RbGeCl3 [R3m]; PBEsol; ΔEf: -1.4 eV/atom
Tl₂HgGeS₄ [I4̄2m, #121]; HSE06; calculated VBM–CBM gap: 1.6 eV
HoMg [Pm-3m]; r²SCAN; crystallographic density Dx: 5.84 g cm⁻³; N(EF): 1.24 per eV per atom
L10 PtZn; r²SCAN; electrical resistivity due to phonon scattering at 300 K in the direction of highest conductivity, calculated with r²SCAN: 2.46 μΩ-cm; ρ_max/ρ_min over crystal directions in r2SCAN: 1.49; phonon-limited electrical resistivity at 77 K from the Ziman formula: 0.60 μΩ-cm; phonon-limited temperature coefficient of resistivity α (r2SCAN, 300 K): 0.35 % per K; Drude momentum relaxation time at T = 300 K calculated with r²SCAN: 26.8 fs; Drude plasma frequency calculated with r2SCAN: 7.61 eV
TlScTe₂ [P6₃/mmc, #194]; r²SCAN; crystallographic density Dx: 6.49 g cm⁻³; E_compound − E_competing phases: 19 meV atom⁻¹; crystal binding energy relative to isolated atoms: 3.73 eV/atom
Sr₂SiS₄ [P2₁, #4]; r²SCAN (remark: without LO-TO splitting); highest-frequency Γ mode without LO–TO splitting: 543 cm^-1
MgPtH [P4/mmm, #123]; r²SCAN; electrical resistivity due to phonon scattering at 300 K in the direction of highest conductivity, calculated with r²SCAN: 3.42 μΩ-cm; ρ_max/ρ_min over crystal directions in r2SCAN: 2.92; phonon-limited resistivity at 77 K from the Ziman formula (r2SCAN): 1.22 μΩ-cm; phonon-limited temperature coefficient of resistivity α (r2SCAN, 300 K): 0.406 % per K; Drude momentum relaxation time at T = 300 K calculated with r²SCAN: 13.8 fs; Drude plasma frequency calculated with r2SCAN: 7.63 eV
Sr₈H₈I₅Br₃ [Pm, #6]; HSE06; calculated VBM–CBM gap: 4.3 eV
TlAs4O6Br [P6/mmm]; rev-vdW-DF2; V/N: 19 A^3/atom
La₂Al₂I [P6₃/mmc, #194]; r²SCAN; phonon-limited resistivity along the most conductive direction at 300 K: 23.05 μΩ-cm; maximum-to-minimum directional resistivity ratio: 10.16; phonon-limited resistivity at 77 K from the Ziman formula (r2SCAN): 6.01 μΩ-cm; phonon-limited temperature coefficient of resistivity α (r2SCAN, 300 K): 0.36 % per K; Drude momentum relaxation time at T = 300 K calculated with r²SCAN: 18.0 fs; Drude plasma frequency calculated with r2SCAN: 2.87 eV
ScZnAl₂ [P4/mmm, #123]; PBEsol; magnetization M: 0.0 Bohr magnetons per atom
YFe2Al2 [I4/mmm]; r²SCAN; maximum local moment m_max: 2.36 μB; net magnetization: 0.00 T; absolute value of the spin polarization at EF: 0.0 %; energy gain of the FM state over the most stable alternative spin configuration: -57 meV per magnetic atom
AgBiP₂S₆ [P312, #149]; HSE06; magnetization M: 0.0 Bohr magnetons per atom
NbOCl₃ [P4̄2₁m, #113]; r2SCAN, of the electrons alone; refractive index anisotropy (Δn): 0.086; refraction index: 1.923
BiGaS₂ [Fd3̄m, #227]; HSE06; calculated VBM–CBM gap: 0.0 eV
ScNi2Si2 [I4/mmm]; PBEsol; phonon-limited resistivity along the most conductive direction at 300 K: 10.62 μΩ-cm; maximum-to-minimum directional resistivity ratio: 1.85; phonon-limited electrical resistivity at 77 K from the Ziman formula: 1.93 μΩ-cm; temperature coefficient of the phonon-limited resistivity at 300 K: 0.39 % per K; Drude scattering time τ at 300 K: 12.5 fs; plasma frequency (PBEsol): 5.06 eV
SrZrN2 [P63/mmc]; r2SCAN, of the electrons alone, at long wavelengths; refraction index: 2.950; refractive index anisotropy (Δn): 0.054
K₅Ti₃O₆F₅ [P2₁, #4]; r2SCAN+rVV10, at 0 K, by one route; spontaneous electric polarisation (Ps): 17.6 μC cm⁻²
Ag₃GaBr₂Cl₄ [P31m, #157]; r2SCAN+D4; magnetization M: 0.0 Bohr magnetons per atom
NaScIn₂F₆ [Fm3̄m, #225]; r2SCAN+rVV10; V/N: 15 A^3/atom
Sr3GeN [Pnma]; r2SCAN+rVV10; crystallographic density Dx: 4.35 g cm⁻³; E_compound − E_competing phases: 21 meV atom⁻¹; crystal binding energy relative to isolated atoms: 3.66 eV/atom; N(EF): 0.22 per eV per atom
Cs₂P₃ [Fmmm, #69]; HSE06; calculated VBM–CBM gap: 1.4 eV
KCd₄As₃ [R3̄m, #166]; r2SCAN+rVV10; crystallographic density Dx: 5.73 g cm⁻³; E_compound − E_competing phases: -27 meV atom⁻¹; crystal binding energy relative to isolated atoms: 2.26 eV/atom; N(EF): 0.01 per eV per atom
Co₂AlSi [Fm3̄m, #225]; r²SCAN; bulk elastic modulus: 222 GPa